Computed values

| Compound | System | Functional | Remark | Result |
|---|---|---|---|---|
| H3PO4-assisted water attack on B(OH)F–OSi(OH)3 with B–O bond rupture in the aqueous phase (molecular model of borosilicate glass) | 3 added explicit waters, c(etchant) = 1 mol/L, along the associative path | ωB97M-V/SMD//B3LYP-D4 | this method missed its lab check; no saddle was found, so a constrained structure stands in for it | ΔEel(separated reactants → TS4, B–O scission) -34.9 kJ/mol |
| the aqueous cleavage of the Si-N bond of Si(NH2)3-N(SiH3)2 (a cluster model of silicon nitride) by H2O2 (keeping its O-O bond) | 3 further explicit waters, etchant at 1 mol/L, associative path | ωB97M-V/SMD//B3LYP-D4 | this method missed its lab check; no saddle was found, so a constrained structure stands in for it | ΔEel(separated reactants → TS4, Si–N scission) -18.2 kJ/mol |
| the aqueous cleavage of the Si-O bond of Si(NH2)2(OH)-OSiH3 (a cluster model of silicon oxynitride) by HF with H3PO4 | 3 further explicit waters, etchant at 1 mol/L, its parts already together, associative path | ωB97M-V/SMD//B3LYP-D4 | this method missed its lab check | relative electronic energy of the H-transfer transition state TS4 (separated reactants as zero) -164.5 kJ/mol; electronic energy of INT4 (adduct) relative to the separated reactants -167.2 kJ/mol; hydrogen-transfer TS5 electronic energy relative to separated reactants -157.3 kJ/mol; relative electronic energy of adduct IM5 (separated reactants as zero) -158.2 kJ/mol; ΔEel of the sixth saddle point vs. separated reactants, Si-O breaks -137.8 kJ/mol; product complex (PC) electronic energy relative to infinitely separated reactants -160.4 kJ/mol |